hydroxylated α-Al2O3(0001), with 15.3 bridging OH per nm², C atom (in C2H6Al; bonded to 3 H and Al; one of 2 alike) of the adsorbed product of the step O-SiMe3* + AlMe3 → O-AlMe2* + SiMe4 (earlier: SiMe3(NMe2) binds at O-H and loses NMe2 as HNMe2), coverage 0.73 per nm²
functional: PBEsol ΔSCF on r2SCAN+rVV10 geometries
remark: not checked against measurements; the product may have lower forms
C 1s core-level shift (CLS) referenced to C coordinated by 3 H and Al in the free AlMe3 molecule: -1.84 eV